Al6Cu10Te16Ti (#217); r2SCAN+rVV10; formation energy -0.4 eV atom⁻¹
ScAs (P63/mmc); r2SCAN; formation energy -1.6 eV atom⁻¹; vs experiment: ScAs (Fm-3m): formation enthalpy = -268 kJ/mol (298 K)
Co10MgSi5Zn4 (#87); r2SCAN; formation energy -0.2 eV atom⁻¹
Sn(SO4)2 (stannic sulfate) (#14); HSE06; formation energy -1.4 eV atom⁻¹; vs experiment: Sn(SO4)2 (phase not stated): formation enthalpy = -393.4 kcal/mol, or -1.551 eV/atom (single crystal, 298 K)